crystal; case; theory; remark; result
vacancy on the Si site near the SiO2-on-4H-SiC(11-20) interface; 0.7 Å into the 4H-SiC from interface 1, at a site bonded to 3 C + 1 O, Fermi level at the VBM of 4H-SiC, against Si; HSE; "one site in one model; the defect moves or rebonds away from this site; includes a wider rearrangement of the stack; its rebonding leaves an atom further out short of a bond; not checked against measurements"; formation energy of the defect with charge q = -1 8.43 eV
atomic H adsorbed on Ru/Si-terminated CsCl-type RuSi(110) precovered with 12.3 H per nm²; 0.97 nm² cell; optB88-vdW//rev-vdW-DF2; the same calculation in rev-vdW-DF2 missed its lab check on clean surfaces; "energy of formation from H2(g) 0.05 eV; change in adsorption energy relative to the clean surface (positive = weaker binding) 0.24 eV"
interstitial H near the interfaces of the HfO2/SiO2/Si(001) structure; 0.5 Å into the amorphous SiO2 from interface 4, the lower (001) face of Si against SiO2, bonded to 1 O at charge +1, bonded to 1 Si at charge -1, Fermi level at the VBM of Si, against H2 molecules; HISS; "one site in one model; its rebonding leaves an atom further out short of a bond; not checked against measurements"; formation energy of the defect with charge q = 0 1.61 eV
interstitial O in amorphous In-Ga-Zn oxide (In:Ga:Zn = 1:3:2); at a site where it rests at charge 0 as a peroxide ion, with O bonded to Ga at 1.88 Å, Zn at 2.05 Å, and O bonded to Zn at 2.13 Å, In at 2.21 Å, Fermi level at the conduction band minimum, against ½O2; HSE06 (relaxed in HSE06); "a learned potential made the glass; not checked against measurements, and a related check on crystals missed; one site in one model; includes a lasting rearrangement of the glass"; "formation energy at charge 0 0.84 eV; formation energy at charge -2 -1.36 eV"
CH3C(CH)CH3 adsorbed on Mo/Si-terminated tetragonal MoSi2(110); -; rev-vdW-DF2; this method missed its lab check; formation energy ΔEf with respect to gaseous CH4 and H2 2.57 eV
SiH3 adsorbed on Si-terminated MnP-type RhSi(011) (axes b < a < c) precovered with 4.4 PF3 per nm²; 1.58 nm² cell; RPBE//rev-vdW-DF2; the same calculation in rev-vdW-DF2 missed its lab check on clean surfaces; formation energy ΔEf with respect to gaseous SiH4 and H2 0.46 eV
F on O's site in amorphous In2O3; at an O site originally bonded to In at 2.12 Å, In at 2.15 Å, In at 2.17 Å, In at 2.47 Å, Fermi level at the conduction band minimum, against ½F2 and ½O2; r²SCAN; "a learned potential made the glass; not checked against measurements; one site in one model; includes a lasting rearrangement of the glass"; formation energy at charge +1 -1.95 eV
adsorbed O atom on the Si-terminated CoSi2(111) surface precovered with 9.9 N atoms/nm²; supercell area of 1.12 nm²; rev-vdW-DF2; "this method missed its lab check on clean surfaces; the surface itself rearranges; an adsorbed state may be short-lived; may include a further rebuilding of the surface"; "formation energy ΔEf with respect to gaseous H2O and H2 -1.16 eV; change in adsorption energy relative to the clean surface (positive = weaker binding) -1.04 eV"
CHOH adsorbed on the Ru(10-15) surface precovered with 5.9 × 10^14 C2H5/cm²; supercell area of 1.35 nm²; r2SCAN+rVV10//rev-vdW-DF2; "the same calculation in rev-vdW-DF2 missed its lab check on clean surfaces; the layer rearranges into a higher form than its reference, and a lower one may exist; the layer has a lower arrangement that the search missed; the search may have missed a lower arrangement of the layer"; "energy of formation from CH4(g), H2O(g) and H2(g) 1.33 eV; change in adsorption energy relative to the clean surface (positive = weaker binding) 0.42 eV"
vacant In site near the interface of Al2O3 with In-terminated InP(001); 3.5 Å into the InP from interface 1, the upper cation-terminated (001) face of InP against Al2O3, at a site bonded to 4 P, Fermi level at the VBM of InP, against tetragonal In; HISS; "one site in one model; the defect moves or rebonds away from this site; a hybrid's energy for a metal is a doubtful reference; not checked against measurements"; "formation energy of the defect with charge q = +1 1.45 eV; formation energy of the defect with charge q = 0 2.89 eV"
NH2 adsorbed on Rh(211) precovered with 1.7 hfac per nm²; 1.78 nm² cell, hfac: hexafluoroacetylacetonate; r2SCAN+rVV10//rev-vdW-DF2; "the same calculation in rev-vdW-DF2 missed its lab check on clean surfaces; the layer has a lower arrangement that the search missed; the search may have missed a lower arrangement of the layer; the slab's lower magnetic state isn't used"; formation energy ΔEf with respect to gaseous NH3 and H2 -1.13 eV
C on Si's site near the interface of pseudomorphic Si0.75Ge0.25 on Si(001); 2.0 Å into the Si from interface 1, at a site bonded to 4 Si, Fermi level at the VBM of Si0.75Ge0.25, against graphite and Si; HISS; "one site in one model; not checked against measurements"; formation energy of the defect with charge q = 0 1.80 eV
one Cl atom replacing one O atom in amorphous Ga-Zn oxide (Ga:Zn atomic ratio 5:1); in place of an O atom that had three Ga neighbors at 1.85, 1.85 and 1.89 Å, Fermi level at the bottom of the conduction band, with 1/2 Cl2 and 1/2 O2 as references; HSE06 (relaxed in HSE06); "a learned potential made the glass; not checked against measurements; one site in one model; the ion has left its site, so it's more like an interstitial near a neutral vacancy"; formation energy at charge -1 3.14 eV
atomic O adsorbed on Ir(111) precovered with 1.9 (Cp) per nm²; 1.61 nm² cell; rev-vdW-DF2; "this method missed its lab check on clean surfaces; the layer has a lower arrangement that the search missed"; formation energy ΔEf with respect to gaseous H2O and H2 0.44 eV
CH2 adsorbed on Al-terminated D023-ZrAl3(110); -; rev-vdW-DF2; this method missed its lab check; formation energy ΔEf with respect to gaseous CH4 and H2 0.37 eV
CCHCHC(O)CCHCHC adsorbed on Pt(111); -; optB88-vdW//rev-vdW-DF2; the same calculation in rev-vdW-DF2 missed its lab check; energy of formation from CH4(g), H2O(g) and H2(g) 9.84 eV